DFT results

Li2RhAl (F-43m), averaged over orientations, single crystal with fully diffuse surfaces by r2SCAN + a Boltzmann size-effect model (remark: not checked against measurements; its bulk resistivity comes from a calculation that missed its lab check) => resistivity of a 5 nm wide square wire at 295 K 25.7 μΩ-cm, resistivity of a 10 nm wide square wire at 295 K 16.5 μΩ-cm, resistivity of a 20 nm wide square wire at 295 K 11.7 μΩ-cm, resistivity of a 50 nm wide square wire at 295 K 8.98 μΩ-cm